Simulation summary

1. Si(111), with one OH on each top Si atom, recoil ejection of H from the surface, kick along the outward normal to the H atom, which has 1 H-O bond to the surface and lies 0.01 Å below the highest atom, 1.15 nm² cell at 0 K, one trajectory after a recoil of 5.394 eV: r2SCAN molecular dynamics restoring force on H at 1.76 fs 5.28 eV/Å, restoring force on H at 4.14 fs 4.68 eV/Å, restoring force on H at 9.08 fs 0.38 eV/Å, restoring force on H at 16.5 fs 0.06 eV/Å